YCdTiO4F [Pnma, orthorhombic] by r2SCAN -> density 5.03 g/cm³, energy above competing phases 69 meV/atom, cohesive energy 5.87 eV/atom